Computed values

Sc2Mo3O12 [Pbcn]; r2SCAN; ΔEf: -2.67 eV/atom
RbThF5 [P2_1/c]; r2SCAN; ΔEf: -4.11 eV/atom
Ir2NbAl [Fm-3m]; PBEsol; ΔEf: -0.49 eV/atom
Fe2(SO4)3 [P21/c]; r2SCAN+U; ΔEf: -1.60 eV/atom; vs experiment: formation enthalpy = -2585.2 kJ/mol (monoclinic, 298.15 K, acid solution calorimetry)
MgNiP2O7 [C2]; r2SCAN+U; ΔEf: -2.48 eV/atom
Ba2AuIn5 [Amm2]; r2SCAN; ΔEf: -0.55 eV/atom
NaHgF3 [Pnma]; rev-vdW-DF2; ΔEf: -1.99 eV/atom
Ta2Ge [Pnma]; r2SCAN; ΔEf: -0.38 eV/atom
Li5BiS4 [P2/m]; r2SCAN+D4; ΔEf: -1.23 eV/atom
Y3ScS6 [P21/m]; r2SCAN+rVV10; ΔEf: -2.38 eV/atom
GdSeF [P4/nmm]; r2SCAN; ΔEf: -3.16 eV/atom
SnGeTe3 [P-31m]; r2SCAN+rVV10; ΔEf: -0.16 eV/atom
Na2GeSe3 [P2_1/c]; HSE06; ΔEf: -0.86 eV/atom
GeIBr [P-3m1]; HSE06+D3; ΔEf: -0.43 eV/atom
B2 MgPd; r2SCAN; ΔEf: -0.72 eV/atom
PrIr3Be2 [P6/mmm]; r2SCAN; ΔEf: -0.68 eV/atom
ordered SiTe0.5S0.5 [Pm]; r2SCAN+rVV10; ΔEf: 0.14 eV/atom
PbGeO4 [I-4]; r2SCAN; ΔEf: -1.17 eV/atom
LaTe3 [Cmcm]; r2SCAN+D4; ΔEf: -1.25 eV/atom
Li4ScPd3 [P4mm]; r2SCAN; ΔEf: -0.47 eV/atom
GeO [P2_12_12_1]; r2SCAN; ΔEf: -1.17 eV/atom; vs experiment: GeO (phase not stated): formation enthalpy = -262 kJ/mol (298 K)
PrBi3Se6 [P21/m]; r2SCAN+rVV10; ΔEf: -0.88 eV/atom
Pt2S3 [Cmmm]; r2SCAN+D4; ΔEf: -0.30 eV/atom
AcTiO3 [Pm-3m]; r2SCAN; ΔEf: -3.50 eV/atom